1. tetragonal V3Ni2 (No. 139): MEAM (force field) lowest optical phonon at the zone centre (negative if imaginary) 88.02 cm⁻¹
2. trigonal TaPt2S3Se3 (No. 156): r2SCAN+D3(BJ) lattice constant a 3.564 Å, lattice constant c 16.83 Å
3. tetragonal BaMn2C2 (No. 139): GGA-PBEsol density of states within about 0.2 eV of the Fermi level 0.698 states/eV per atom, spin polarisation near the Fermi level -18.57 %, largest spin moment on one atom 0.860 μB
4. InGaSTe (P-3m1), sheet, 1 layer: r2SCAN+D3(BJ) cleavage energy 0.3 J/m2
5. BaNiO2, (100) slab, roughly 14 Å in thickness, outermost O sites occupied by Se: HSE (remark: doubtful) ionization energy 4.6 eV
6. rhombohedral HgIn4As4Se (No. 160): TM (remark: doubtful: it includes the strain energy of another functional's geometry) energy of formation -0.2 eV/atom
7. Co2Ag2Cu (C2/m), (001) surface, 16.6 Å film: optPBE-vdW net moment 0.6 μB/atom
8. monoclinic Sr2AgAuO4 (No. 12), neutral fluorine at an interstitial site, 24-site supercell: AM05 (remark: doubtful) net spin moment of the cell 0.284 μB, largest spin moment on one atom 0.036 μB
9. tetragonal Sc2Rh4Ag2B (No. 139): GGA-PBEsol volume 15 Å³/atom
10. tetragonal cobalt distannide (CoSn2) (No. 140), (101)-oriented surface, 4.1 Å slab: GGA-PBEsol density of states within about 0.2 eV of the Fermi level 0.921 states/eV per atom, spin polarisation near the Fermi level -37.67 %, largest spin moment on one atom 0.510 μB
11. SrHfPt (P4/nmm), (100) surface, 9.3 Å film: r²SCAN work function 3.1 eV
12. tetragonal CaLaRh2 (No. 123), neutral calcium vacancy, 32-site supercell: HSE density of states within about 0.4 eV of the Fermi level 0.339 states/eV per atom
13. Ti4FeRu3Al8 (P-43m): AM05 hole mass (harmonic mean over directions) 0.932 m_e, energy of mixing from TiRuAl2 and TiFeAl2 in the F-43m structure 1.793 meV/atom
14. rhombohedral CoPt2Cu (10-10) (No. 166), 7.8 Å slab: GGA-PBEsol net moment 0.6 μB/atom
15. Lu2Ni2In, (100) slab, roughly 7 Å in thickness, outermost Lu sites occupied by Sc: HSE theoretical band gap 0.0 eV
16. anatase-type zirconia (110), 7.1 Å slab: GGA-PBEsol surface energy 1.7 J/m2; vs experiment: ZrO2 (monoclinic, P21/c): mean surface energy = 1.9 J/m² (surface enthalpy, derived from experimental data)
17. cubic Ba4ScBi3O12 (No. 229), neutral barium vacancy, 40-site supercell: GGA-PBEsol (remark: doubtful: the cell's symmetry or starting geometry may have kept it from a lower structure) density of states within about 0.4 eV of the Fermi level 0.140 states/eV per atom
18. orthorhombic In4GaP4Sb (010) (No. 44), 8.4 Å slab: HISS+SOC electron affinity 3.8 eV
19. monoclinic Rb2Ag2GeS4 (No. 15), sodium substituting for silver (site 1 of 2), 1/8 substitution: MACE-MPA-0 (machine-learned potential) substitution energy -1.4 eV
20. monoclinic Pb4SSeTe2 (010) (No. 12), 6.6 Å slab: r²SCAN ionization energy 4.5 eV
21. tetragonal Si11C (No. 115), neutral carbon interstitial, 48-site supercell: HSE density of states within about 0.4 eV of the Fermi level 0.054 states/eV per atom
22. monoclinic FeTi2Si2 (010) (No. 12), 5.6 Å slab: r2SCAN+rVV10 density of states within about 0.2 eV of the Fermi level 0.685 states/eV per atom, spin polarisation near the Fermi level -6.79 %, largest spin moment on one atom 2.558 μB
23. rhombohedral YTiO3 (No. 161): MACE-MPA-0 (machine-learned potential) shear modulus (Hill average) 49.81 GPa, Young's modulus (Hill average) 134.5 GPa, highest zone-centre vibration of the computed cell 481.3 cm⁻¹, energy of mixing from Ti2O3 and Y2O3 in the R-3c structure 34.12 meV/atom, Poisson's ratio (Hill average) 0.351, longitudinal speed of sound in a polycrystal 6.540 km/s
24. tetragonal CrCuAl (No. 129), neutral aluminum-on-copper antisite defect, 24-atom host supercell, chemical potentials taken from the elemental phases: AM05 (remark: doubtful: it includes the strain energy of another functional's geometry) defect formation energy 0.3 eV
25. orthorhombic V2AuS4 (110) (No. 44), 12.3 Å slab: rMS-RPBEl electron affinity 4.6 eV
26. cubic Y6In2CO (No. 225), neutral indium interstitial, 30-atom host supercell, chemical potentials taken from the elemental phases: GGA-PBEsol defect formation energy 3.6 eV
27. α-cristobalite germanium dioxide (100), 12.5 Å slab: LDA (remark: doubtful: it includes the strain energy of another functional's geometry) surface energy 0.5 J/m2
28. orthorhombic Pt2Cu (001) (No. 63), 5.8 Å slab: GGA-PBEsol work function 5.5 eV
29. L12 Pt3Sn (Pm-3m), Al substituting for Sn, 1 in 8: rev-vdW-DF2 density of states within about 0.4 eV of the Fermi level 0.394 states/eV per atom
30. tetragonal RhPtNiAl3 (No. 99): r²SCAN density of states within about 0.4 eV of the Fermi level 0.375 states/eV per atom
31. monoclinic InAl4As2Sb3 (No. 8), neutral antimony-on-arsenic antisite defect (site 2 of 2), 30-atom host supercell, chemical potentials taken from the elemental phases: HSE (remark: doubtful: it includes the strain energy of another functional's geometry) defect formation energy 0.6 eV
32. RbLiSnCl6 (P312), (11-20) surface, 13.0 Å film: r2SCAN+D3(BJ) ionization energy 6.8 eV